First-principles data

We ran HSE06-D3(BJ)//r2SCAN+rVV10 on the etch step (*O)2Si(CH3)2 + HF(g) + NH3(g) → (*O)SiF(CH3)2 + *OH + NH3(g) (HF breaking the Si-O back bond, with NH3 as the proton's relay) on a-SiO2 (4.1 Si-CH3/nm²) (at the Si that starts bonded to O at 1.64, O at 1.65, C at 1.84 and C at 1.85 Å, whose 1.64 Å bond breaks, 1.45 nm² cell) (remark: r2SCAN+rVV10 missed its lab check on barriers; may include the release of crowding strain; one patch of a glass that a learned potential made; one site of one small amorphous model) and found that its ΔE‡ relative to the adsorbed reactants is 1.01 eV, its barrier height relative to the separated reactants is -0.20 eV and its E(TS) − E(adsorbed products) is 0.81 eV.

We ran RPBE//r2SCAN+rVV10 on the etch step (*Ge)(*GeH)2Ge• + CH3F(g) → (*Ge)(*GeH)2GeF + CH3(g) (the dangling bond taking F from CH3F) on Ge(110):H (1 H per top Ge) (1.36 nm² cell) (remark: r2SCAN+rVV10 missed its lab check on barriers; semilocal DFT tends to lower or remove radicals' barriers) and found that its ΔE‡ relative to the adsorbed reactants is 0.97 eV, its barrier height relative to the separated reactants is 1.05 eV, its E(TS) − E(adsorbed products) is 0.82 eV and its overall activation barrier including desorption (largest uphill energy difference from any state to a later one) is 1.05 eV.

We ran rev-vdW-DF2//r2SCAN+rVV10 on the etch step (*Si)2(*SiI)SiI + Br(g) → (*Si)2SiIBr + *SiI• (Br• breaking the Si-Si dimer bond) on (2×1) Si(100) with I on every dimer atom, one each (1.18 nm² cell) (remark: r2SCAN+rVV10 missed its lab check on barriers; includes the strain of a crowded layer; semilocal DFT tends to lower or remove radicals' barriers) and found that its intrinsic barrier from the adsorbed state is 0.99 eV, its backward barrier from an intermediate is 0.29 eV and its E_a,overall (largest rise from any state to a later one) is 0.99 eV.

When the reaction N-H* + N-Ti(NMe2)3* → (N)2Ti(NMe2)2* + HNMe2 (later ligand exchange; following N-H* + Ti(NMe2)4 → N-Ti(NMe2)3* + HNMe2; the grafted Ti is bonded to one NH of the surface) on β-Si3N4(0001) with 6.0 NH2 and 6.0 NH per nm² (1.50 nm² cell) is calculated with rev-vdW-DF2//r2SCAN+rVV10 (remark: r2SCAN+rVV10 missed its lab check on barriers; may be largely strain), the activation energy is 1.11 eV and the E(TS) − E(adsorbed products) is 0.91 eV.